Simulation summary

crystal  symmetry  functional  remark  energy of mixing from GaP and AlP in the F-43m structure [meV/atom]
GaAlP2  P-4m2  PBEsol+D3(BJ)  -  2.959
Al3GaP4  P-43m  HSEsol  doubtful: it includes the strain energy of another functional's geometry  2.472
AlGa3P4  P-43m  optB88-vdW  -  2.500